First-principles data

r²SCAN run on MgYNi₂Ga₂ [P3̄m1, No. 164], (101̄0) face, 14.4 Å thick finished: calculated energy band gap = 0.00 eV
r²SCAN run on Ru₂NiCuAl₂ [P4mm, No. 99] finished: mean density of states in a window of roughly ±0.4 eV centred on EF = 0.869 states/eV per atom